Calculated properties

RhPoBr, neutral Br vacancy in a sheet, 36-atom cell by HISS → CBM depth below vacuum 4.07 eV
ZrF4 (Ccce), sheet, 1 layer by r2SCAN+D3(BJ) → CBM depth below vacuum 4.04 eV